First-principles data

crystal  symmetry  functional  energy of mixing from Sn4S6SeTe and Ge4S6SeTe in the R3m structure [meV/atom]
monoclinic Sn2Ge2S6SeTe  Cm, monoclinic  DFT-PBEsol  11.15